| Crystal | Symmetry | Case | Theory | Result | experimental value |
|---|---|---|---|---|---|
| scheelite-type hafnium germanate | - | - | SCAN | calculated smallest direct gap 4.991 eV | - |
| ordered Ti0.5Hf0.5O2 | F-43m, #216 | - | HSE03 | calculated smallest direct gap 5.538 eV | - |
| ordered Sn0.75Si0.25O2 | P2/m, #10 | - | PET-MAD-S 1.6 (machine-learned potential) | cell volume per atom 11 A^3/atom | - |
| 4H-zinc monosulfide | - | +3% (0001) biaxial strain | GGA-PBE | average electron effective mass 0.16 mₑ | unstrained ZnS (phase not stated): electron mass = 0.28 m_e (at Γ) |